Compound, Space group, Case, Method, Remark, Result
Na2TiWO6, No. 123, -, LDA, doubtful: it includes the strain energy of another functional's geometry, formation energy -2.67 eV atom⁻¹
YScTa2O8, P2, -1% uniaxial strain along [010], PBEsol, -, volume 12.0 A^3/atom
La2TiGaO6, No. 123, P = 20 GPa, PBEsol+U, -, largest atomic spin magnetic moment 0.433 μB
Al4P3As, No. 38, -, PET-OMAD-S (machine-learned potential), -, Debye temperature (elastic) 463.5 K